Calculated properties

Within r²SCAN, PbCdSn4S6 (P2/m) is found to have a shortest distance from S to its first shell of neighbours of 2.739 Å and a longest distance from S to its first shell of neighbours of 3.107 Å.
AsS2 (C2/m) was studied in HSE06+D3, where its shortest distance from S to its first shell of neighbours equals 2.051 Å and its longest distance from S to its first shell of neighbours equals 2.217 Å.
C12H12S4 (P21/c) was studied in r2SCAN+D3(BJ), where its shortest distance from S to its first shell of neighbours equals 1.737 Å and its longest distance from S to its first shell of neighbours equals 1.766 Å.
Within GGA-PBEsol, VMo2S4 (C2/m) is found to have a shortest distance from S to its first shell of neighbours of 2.365 Å and a longest distance from S to its first shell of neighbours of 2.544 Å.
C2N4O4S3 (C2/c) was studied in r2SCAN+D3(BJ), where its shortest distance from S to its first shell of neighbours equals 1.559 Å and its longest distance from S to its first shell of neighbours equals 1.718 Å.
Within r2SCAN+D3(BJ), NbWS2Se2 (Pm) is found to have a shortest distance from S to its first shell of neighbours of 2.420 Å and a longest distance from S to its first shell of neighbours of 2.435 Å.
Li2PbSnS2Se2 (P2) was studied in HSE, where its shortest distance from S to its first shell of neighbours equals 2.389 Å and its longest distance from S to its first shell of neighbours equals 2.472 Å.
Within HSE, Cu2HgSiSeS2Te (Cm) is found to have a shortest distance from S to its first shell of neighbours of 2.147 Å and a longest distance from S to its first shell of neighbours of 2.343 Å.
Within r2SCAN+D3(BJ), Ta2PdS6 (C2/m) is found to have a shortest distance from S to its first shell of neighbours of 2.330 Å and a longest distance from S to its first shell of neighbours of 2.602 Å.
Hf3SSe3Te2 (Cm) was studied in r2SCAN+D3(BJ), where its shortest distance from S to its first shell of neighbours equals 2.521 Å and its longest distance from S to its first shell of neighbours equals 2.531 Å.
Within r2SCAN+D3(BJ), Zr2SOH2Br2 (Pm) is found to have a shortest distance from S to its first shell of neighbours of 2.575 Å and a longest distance from S to its first shell of neighbours of 2.673 Å.
Within r²SCAN, Ge4Sn4S2Te5Se (P2/m) is found to have a shortest distance from S to its first shell of neighbours of 2.784 Å and a longest distance from S to its first shell of neighbours of 2.820 Å.
Within r²SCAN, ReSnTeS2Se (Cm) is found to have a shortest distance from S to its first shell of neighbours of 2.335 Å and a longest distance from S to its first shell of neighbours of 2.570 Å.
Mo2Re2SSe7 (Cm) was studied in r2SCAN+D3(BJ), where its shortest distance from S to its first shell of neighbours equals 2.347 Å and its longest distance from S to its first shell of neighbours equals 2.393 Å.
Within HSE, La2YIn3S6 (C2/m) is found to have a shortest distance from S to its first shell of neighbours of 2.755 Å and a longest distance from S to its first shell of neighbours of 3.352 Å.
Li2CuSbS4 (Pc) was studied in r²SCAN, where its shortest distance from S to its first shell of neighbours equals 2.282 Å and its longest distance from S to its first shell of neighbours equals 2.482 Å.
AsS (C2/c) was studied in HSE06+D3, where its shortest distance from S to its first shell of neighbours equals 2.220 Å and its longest distance from S to its first shell of neighbours equals 2.228 Å.
CuHg2InS4 (Cm) was studied in r²SCAN, where its shortest distance from S to its first shell of neighbours equals 2.294 Å and its longest distance from S to its first shell of neighbours equals 2.624 Å.
Ag2SiS3 (P21/c) was studied in r²SCAN, where its shortest distance from S to its first shell of neighbours equals 2.092 Å and its longest distance from S to its first shell of neighbours equals 2.178 Å.
LaAlS3 (R-3c) was studied in HSE (remark: doubtful: the cell's symmetry or starting geometry may have kept it from a lower structure), where its shortest distance from S to its first shell of neighbours equals 2.398 Å and its longest distance from S to its first shell of neighbours equals 2.398 Å.
C16H10HgN4S4 (C2) was studied in HSE06+D3, where its shortest distance from S to its first shell of neighbours equals 1.631 Å and its longest distance from S to its first shell of neighbours equals 1.723 Å.
Within HSE, Cu4Zn2SiGeS8 (C2) is found to have a shortest distance from S to its first shell of neighbours of 2.146 Å and a longest distance from S to its first shell of neighbours of 2.375 Å.
Within HSE06+D3, C3H2F6O4S2 (P21) is found to have a shortest distance from S to its first shell of neighbours of 1.413 Å and a longest distance from S to its first shell of neighbours of 1.419 Å.
Zr4Te5S (C2/m) was studied in r²SCAN, where its shortest distance from S to its first shell of neighbours equals 2.512 Å and its longest distance from S to its first shell of neighbours equals 2.592 Å.